Computed values

According to r2SCAN+rVV10, a Ga substitutional on Bi in Bi1 Sb1 Te3 (No. 10) (ordered alloy) has a nearest-neighbour Ga–Te distance, charge state 0 of 2.70 Å and an off-center displacement of Ga (charge state 0) of 0.37 Å.